* melt-quenched amorphous InGaZnO$_{4}$ (quench rate 3 K/ps), O atom (bonded to 2 In and 1 Ga; 3.03 Å from the defect) at an O vacancy (charge 0; the missing O was bonded to 1 In and 2 Ga; nearest metals Ga at 1.5 Å, Ga at 1.7 Å, In at 2.4 Å, In at 3.2 Å and Ga at 3.6 Å): HSE06 on r²SCAN geometries (remark: such values missed their lab check; a learned potential made the glass) oxygen-17 quadrupolar coupling C_Q 4.87 MHz